Q: What does r2SCAN+rVV10 give for Sc3GaO6 (space group Ia-3)?
A: The bulk modulus is 190 GPa.

Q: What does HSE give for BaSnSi3O9 (space group P-6c2)?
A: The theoretical least direct gap is 6.02 eV.

Q: What does r2SCAN+rVV10 give for FeSbTe (space group P21/c)?
A: The energy of formation is -0.01 eV per atom.

Q: What does GGA-PBEsol give for Cr2GaC MAX phase?
A: The bulk modulus is 191 GPa.
In the lab, it shows a bulk modulus of 188 GPa (MAX phase).

Task: estimate the r2SCAN+U result for a neutral Mn-site vacancy in MnSiO3 (space group C2/c) (Mn-rich conditions).
Answer: defect formation energy 4.06 eV

Q: What does r²SCAN give for Sr3Ga2P4 (space group C2/c)?
A: The net moment is 0.00 μB per atom.

Task: estimate the r²SCAN result for a (210) slab of half-Heusler YNiBi (space group F-43m) (without spin polarization).
Answer: surface energy 1.28 J/m²

Task: estimate the r²SCAN result for YHf2N3 (space group C2/m).
Answer: net moment 0.00 μB per atom